Compound; Space group; Functional; Lattice constant a [Å]; Lattice parameter b [Å]; c-axis length [Å]; Lattice angle β of the conventional cell [°]
ordered Sc0.75Al0.25N; C2/m, no. 12; r2SCAN; 10.31; 3.113; 5.414; 99.63